Simulation summary

r²SCAN+rVV10 predicts that the reaction GeH4 → GeH3* + H* on a-HfO₂ with an OH site density of 6.7 sites/nm² (1.19 nm² of surface per supercell) (remark: not checked against measurements; one patch of a glass that a learned potential made; the product is barely a minimum) has a reaction energy from the separated reactants to the adsorbed products of 0.96 eV.
DD-r²SCAN gives As substituting for O (As_O) in α-quartz silicon(IV) oxide (P3₂21) (μ_tot(q = +2) = 1 μB, μ_tot(q = +1) = 0 μB, q = +2 in a metastable atomic configuration) (remark: the spin is unsure; a lower electronic state was found; one vibration describes it poorly; a lower state was found; such values missed their lab check) a Huang–Rhys factor for lattice relaxation after the charge-state change +1 → +2, evaluated in charge state +2 of 66, an effective harmonic phonon energy of the q = +2 potential energy curve in the +2/+1 configuration coordinate diagram of 21 meV, a Huang–Rhys factor for lattice relaxation after the charge-state change +2 → +1, evaluated in charge state +1 of 120, an effective harmonic phonon energy of the q = +1 potential energy curve in the +2/+1 configuration coordinate diagram of 13 meV, an emission bandwidth at 0 K for electron capture by a center of charge +2 of 0.55 eV and an emission linewidth at 0 K for hole capture by the +1 charge state of 0.50 eV.
rev-vdW-DF2 gives ScCpCl adsorbed on Sc/Si-terminated ScSi(010) (axes c < a < b) (remark: the program warned about an electronic state) a minimum adsorbate–surface Sc–Si distance of 2.61 Å, a shortest bond between an Sc atom of the adsorbate and an Sc atom of the surface of 3.32 Å, a minimum adsorbate–surface C–Sc distance of 2.70 Å, a minimum adsorbate–surface H–Sc distance of 2.26 Å, a minimum adsorbate–surface Cl–Sc distance of 2.54 Å and a longest Sc-C bond length in the adsorbate of 2.48 Å.
DFT (r2SCAN) predicts that incorporated water (one molecule, as H2O or two hydroxyls) in amorphous In-Ga-Zn-O with [In]:[Ga]:[Zn] = 3:1:2 (at a site beside a void where it rests at charge 0 as two hydroxyls, with O bonded to Zn at 2.05 Å, In at 2.23 Å, In at 2.36 Å, and O bonded to In at 2.07 Å, In at 2.15 Å) (remark: a learned potential made the glass; not checked against measurements, and a related check on crystals missed; one site in one model) has a ΔE(molecule → 2 OH) of -0.25 eV.
HSE06 on r²SCAN geometries gives an O atom (bonded to 2 Ga and 1 Zn; 3.84 Å from the defect) at interstitial H (charge -1; as a hydroxyl; nearest metals Ga at 2.4 Å, In at 2.7 Å, In at 2.8 Å, Ga at 3.1 Å and Zn at 3.4 Å) in amorphous 1:3:2 indium-gallium-zinc oxide (remark: such values missed their lab check; a learned potential made the glass; metals trap two of the electrons, and in HSE06 such forms are almost never as stable as charge +1) a ¹⁷O quadrupolar coupling constant C_Q of 5.93 MHz.
r²SCAN on r²SCAN+rVV10 geometries gives a surface Ni atom (bonded to 6 Al and 4 Ni, and to Mg of the adsorbate; 0.1 Å below the adsorbate-free surface's top heavy atom; one of 2 alike) beside intact adsorbed MgCp2 on clean (110)-oriented NiAl surface (at a coverage of 1.08/nm²) (remark: partly dissociated, with a bond stretched by over 18%) a ground-state q_Bader(Ni) of -1.88 e, a Bader charge on core-ionised Ni, counting the hole's positive charge of -1.01 e and a spread of the Ni 2p3/2 initial-state shifts across like atoms (highest minus lowest) of 0.10 eV.
DLPNO-CCSD(T)/CBS//B3LYP-D4 plus ωB97M-V/SMD solvation with no outer waters gives the reaction between neutral C₆H₆O₂ and the [VO₂(H₂O)₄]⁺ cation in water that yields [VO(C₆H₅O₂)(OH)(H₂O)₂]⁺ and releases 2 H₂O (ligand, in any protonation state: catecholate) (remark: not checked against measurements, and ωB97M-V/SMD's mean absolute error on binding constants is 8.1 log units) a decimal logarithm of the equilibrium constant K at 25 °C of -4.5.
ωB97M-V//ωB97X-D3(BJ) gives the gas-phase dissociative ionization e⁻ + In(CH2SiMe3)Cl2 → In(CH2SiMe3)Cl⁺ + Cl + 2 e⁻ (remark: not checked against measurements) a thermodynamic energy threshold E_thr at 0 K of 10.56 eV.
PBEsol ΔSCF on r²SCAN+rVV10 geometries gives a surface Ru atom (bonded to 6 Al and 4 Ru, and to O of the adsorbate; 0.1 Å above the adsorbate-free surface's top heavy atom) beside intact adsorbed SiMe3(OH) on clean (110)-oriented RuAl surface (at a coverage of 1.00/nm²) (remark: its lab check passed, but had no case like this) a Ru 3d5/2 relative binding energy (substrate line set to zero) of 0.12 eV.
RPBE gives Rh self-diffusion along the Σ5 (210)[001] symmetrical tilt grain boundary in face-centred cubic Rh (remark: the same calculation in r2SCAN missed its lab check) an Ea along [001], with any defect formation energy included of 1.80 eV, an Ea along [12̄0], with any defect formation energy included of 2.11 eV and an activation energy in the easiest direction minus the bulk value of -1.64 eV.
RPBE ΔSCF on r²SCAN+rVV10 geometries gives a surface Ru atom (bonded to 6 O; 1.1 Å below the surface's top heavy atom; one of 6 alike) of clean (110)-oriented RuO₂ surface (remark: its calibration, in a metal, may not carry over) an EB(Ru 3d5/2) (EF = 0, calibrated to one experimental line) of 281.02 eV.
DFT (PBEsol) gives interstitial F in a stack of amorphous SiO₂ sandwiched between Mo(110) electrodes, with an excess of 1.8 O per nm² (2.8 angstrom beneath interface no. 1 within the electrode, 8.9×10¹³ per square centimetre) (remark: one site in one model) an atoms-in-molecules (AIM) net charge on the fluorine atom of -0.81 e.
r²SCAN + spin-orbit coupling + Boltzmann transport with a constant mean free path gives HfPtAl (P6̄2c) (at the r2SCAN equilibrium geometry) (remark: the same calculation in r2SCAN missed its lab check; so anisotropic that a polycrystal's value can lie far from the mean) an ordinary low-field Hall coefficient RH for B ∥ a at 295 K (negative for electrons) of 1.39 ×10⁻¹⁰ m³/C, a low-field ordinary Hall coefficient RH at 295 K for B ∥ c of 22.4 ×10⁻¹⁰ m³/C and a direction-averaged ordinary low-field Hall coefficient RH at 295 K (negative for electrons) of 8.41 ×10⁻¹⁰ m³/C.
CCSD(T)//ωB97X-D3(BJ) predicts that dissociative electron ionisation of an isolated GeHBr molecule into GeBr⁺, atomic hydrogen and 2 outgoing electrons (remark: not checked against measurements) has a thermodynamic energy threshold E_thr at 0 K of 10.08 eV.
B2GP-PLYP-D3(BJ)//ωB97X-D3(BJ) gives the gas-phase electron-impact dissociative ionization MgH + e⁻ → H⁺ + Mg + 2e⁻ (remark: not checked against measurements) a thermodynamic energy threshold E_thr at 0 K of 14.81 eV.
transition-state theory on HSE06-D3(BJ)//r²SCAN+rVV10 predicts that the etch step *Ga + *OH + HF(g) + H2O(g) → *Ga-F + H2O(g) + H2O(g) (HF turning OH into H2O, with H2O as the proton's relay) on GaAs(110), with one OH on each top Ga and one H on each top As (periodic surface cell, 1.35 nm² in area) (remark: not checked against measurements; the products lie above the transition state; the surface is metastable, as it has a lower form) has a log10 k (k in s⁻¹) at 25 °C, starting from the adsorbed state of 8.6, a log10 k (k in s⁻¹) at 250 °C, starting from the adsorbed state of 10.1 and a log10 k (k in s⁻¹) at 600 °C, starting from the adsorbed state of 10.9.
LAK on r²SCAN geometries predicts that an In atom (bonded to 6 O at 2.05 to 2.27 Å) in amorphous 4:1:1 indium-gallium-zinc oxide (quenched, defect-free, sample ID 2) (remark: such values missed their lab check, which had only other elements; a learned potential made the glass) has a ¹¹⁵In NMR quadrupolar coupling parameter C_Q of -133 MHz.
r²SCAN with a full core hole gives an O atom (neighbours Ga at 1.86 Å (which has 4 O), Ga at 1.86 Å (4 O), Zn at 2.06 Å (4 O); 2.3 Å from the defect) at an O vacancy (charge +2; the missing O was bonded to 1 In, 1 Ga and 1 Zn; nearest metals Ga at 2.3 Å, Zn at 2.4 Å, In at 2.5 Å, Ga at 2.7 Å and Zn at 3.2 Å) in amorphous In-Ga-Zn oxide (In:Ga:Zn = 1:3:6) (1 eV broadening, energy scale calibrated to ZnO's measured peak) (remark: such values missed their lab check; a learned potential made the glass) a photon energy at which the O K-edge absorption cross section first reaches 0.25 Mb of 531.97 eV, an O K-edge XAS centroid (528–548 eV) of 538.75 eV, an energy position of peak 1 of 3 in the O K-edge X-ray absorption near-edge structure of 534.1 eV, a position of the 2nd of 3 oxygen K-edge absorption peaks of 537.1 eV and an energy of the 3rd of 3 absorption maxima at the oxygen K edge of 542.2 eV.
r²SCAN+rVV10//rev-vdW-DF2 gives SiCl₃I on Si-terminated CoSi₂(111) (remark: the same calculation in rev-vdW-DF2 missed its lab check on binding energies) a harmonic Gibbs free energy of adsorption at 10 Pa and 200 °C of 0.78 eV, a harmonic Gibbs free energy of adsorption at 10 Pa and 300 °C of 1.04 eV and a harmonic Gibbs free energy of adsorption at 10 Pa and 400 °C of 1.28 eV.
transition-state theory on PBEsol with r²SCAN+rVV10's prefactor predicts that Cu adatom (single) on Cu(100), top layer Cu_3Ta in composition (remark: not checked against measurements; the adatom is partly embedded, or the surface buckles under it; the added element's arrangement is assumed) has a per-path rate constant for hopping in the lowest-barrier direction at 25 °C of 16 s⁻¹, a per-path rate constant for hopping in the lowest-barrier direction at 100 °C of 3100 s⁻¹, a per-path rate constant for hopping in the lowest-barrier direction at 250 °C of 1.3e+06 s⁻¹ and a per-path rate constant for hopping in the lowest-barrier direction at 400 °C of 3.7e+07 s⁻¹.
r²SCAN on HSE06 geometries gives S substituting for O (S_O) in InGaZnO₄ (indium gallium zinc oxide) (P2/m) (Ga and Zn ordered in rows, charge +3, spin 1/2, on the O site with 3 In and 1 Zn at a mean 2.12 Å, about C1 symmetry, nucleus: Zn with 3 O at 1.85 to 1.99 Å and 1 S at 2.37 Å, 2.37 Å from the atom with the most spin) (remark: this charge is never the stable one; the sign means little, as η is near 1) a CQ(⁶⁷Zn) of 39.8 MHz.
r²SCAN + T-matrix and Boltzmann transport gives a Ni interstitial defect (Niᵢ) in InP (indium monophosphide) (charge state 0, 1×10²⁰ defects per cm³) (remark: this method missed its lab check) a 300 K lattice thermal conductivity with phonon MFPs boundary-limited to 20 nm of 3.40 W m⁻¹ K⁻¹, a 300 K lattice thermal conductivity with phonon MFPs boundary-limited to 100 nm of 6.58 W m⁻¹ K⁻¹ and a 300 K lattice thermal conductivity with phonon MFPs boundary-limited to 1000 nm of 11.5 W m⁻¹ K⁻¹.
hybrid DFT (HSE06) gives ZrO₂ in the polar orthorhombic Pca2_1 structure with Ga replacing 6.25% and Sc replacing 6.25% of the cations, charge-balanced by vacancies on 3.12% of the O sites (zero stress, one Zr₂₈Ga₂Sc₂O₆₂ special quasirandom structure (SQS)) (remark: not checked against measurements; the polar phase is strongly distorted) a theoretical band-gap energy (counting any defect levels) of 5.4 eV.
ωB97M-V//ωB97X-D3(BJ) gives the gas-phase ion-pair formation e⁻ + InH3(NHMe2) → InH2(NHMe2)⁺ + H⁻ + e⁻ (remark: not checked against measurements) a thermodynamic energy threshold E_thr at 0 K of 7.88 eV.